Computed values

compound; symmetry; case; experimental value; functional; remark; result
Zr₃TiN; Pm3̄m, #221; -; -; SevenNet-l3i5 (machine-learned potential); -; ΔEf -0.68 eV atom⁻¹
LaZrCo₂Ga₂; P3̄m1, #164; -; -; MACE-MPA-0 (machine-learned potential); -; ΔEf -0.48 eV atom⁻¹
K₄Na₃LiS₂Se₂; Fmm2, #42; -; -; DFT (PBEsol); -; average volume per atom 25.8 Å³ per atom
Ni₂Bi; Fd3̄m, #227; -; -; optB88-vdW; -; magnetic moment per atom 0.25 μB per atom
Hg₃ZnS₂Te₂; Pmm2, #25; using the Cd₃ZnS₂Te₂ cell parameters; -; DFT (r2SCAN); -; "mean NN distance 2.599 Å; mean distance d_avg of the 4 nearest atoms from the Hg site 2.688 Å"
LaIrZn; P6̄m2, #187; -; -; HSEsol; -; "N(E) within ~0.2 eV of EF 0.385 states/eV per atom; average Fermi velocity 5.069 10⁵ m/s; single-crystal elastic constant C11 138.4 GPa; single-crystal elastic constant C12 156.2 GPa; single-crystal elastic constant C13 67.55 GPa; single-crystal elastic constant C33 115.3 GPa"
Cd₄ZnSTe₄; R3m, #160; biaxially strained by -1% in the (112̄0) plane; -; DFT (r2SCAN); -; lowest q = 0 optical phonon frequency ν_opt (minus sign if imaginary) 21.36 1/cm
Ta₃Cu₂; I4/mmm, #139; -; -; hybrid DFT (HSE06); -; lowest q = 0 optical phonon frequency ν_opt (minus sign if imaginary) 97.90 1/cm
In₄AlP₄Sb; Imm2, #44; +1.5% [010] uniaxial strain; -; r2SCAN+rVV10; -; average volume per atom 26.1 Å³ per atom
Cu₂ZnPbS₂Se₂; Fmm2, #42; using the Cu₂ZnGeS₂Se₂ cell parameters; -; AM05; -; N(E) within ~0.2 eV of EF 0.213 states/eV per atom
PtRh2Cu; Cmmm; -; -; DFT (PBEsol); -; bulk modulus B0 258 GPa
MnFeAl₂; P4/mmm, #123; biaxially strained by +1% in the (100) plane; -; hybrid DFT (HSE06); without LO-TO splitting; maximum zone-center phonon frequency (no LO-TO splitting) 318 1/cm
Cd₂SeS; Cmmm, #65; -; -; DFT (PBEsol); -; "highest Gamma-point phonon wavenumber of the calculated cell 294.0 1/cm; energy of mixing ΔE_mix (reference states: CdS and CdSe, both in space group P42/mnm) 2.676 meV/atom"
HfTiSe₄; P2/m, #10; 1 GPa; -; r2SCAN+D3(BJ); -; N(E) within ~0.2 eV of EF 0.102 states/eV per atom
BaCaCdS3; Cmcm; -; -; hybrid DFT (HSE06); -; theoretical VBM–CBM gap 3.28 eV
Mg₃Sc₂Os; P4/mmm, #123; -; -; hybrid DFT (HSE06); -; N(E) within ~0.2 eV of EF 0.323 states/eV per atom
Fe4Co5; I4/mmm; -; -; MACE-MPA-0 (machine-learned potential); without LO-TO splitting; maximum zone-center phonon frequency (no LO-TO splitting) 220 1/cm
WMoN₂; Amm2, #38; -; -; DFT (r2SCAN); -; average volume per atom 10.1 Å³ per atom
BaRhAu₂; R3̄m, #166; -; -; MACE-MPA-0 (machine-learned potential); -; bulk modulus B0 55 GPa
CdHg3S3Te; Pmn21; -; -; PET-OMat-S (machine-learned potential); -; bulk modulus B0 45 GPa
Bi₃S₃O₂; I4/mmm, #139; biaxially strained by +2.4% in the (001) plane; -; HSE06+D3(BJ); -; "theoretical minimum direct band gap 0.749 eV; E_strained − E_unstrained 15.00 meV/atom; average in-plane normal stress (+ tensile, − compressive) 4.894 GPa"
YTiN₂; R3̄m, #166; -; -; r2SCAN+D3(BJ)-ATM; -; average volume per atom 11.6 Å³ per atom
hexagonal niobium diboride; -; sheared by +2.4% between the [112̄0] and [0001] axes; unstrained NbB2 (AlB2 type, P6/mmm): band gap = 0 eV (a metal, no gap); hybrid DFT (HSE06); -; theoretical VBM–CBM gap 0.00 eV
K2CdSnBr6; R3; -; -; evGW0@r2SCAN; -; theoretical VBM–CBM gap 3.33 eV